Within PET-OMat-S (machine-learned potential), a La_Ba center in BaGa3Al4 (P4/mmm, no. 123) (1 in 4) is found to have an energy of substitution of -0.3 eV.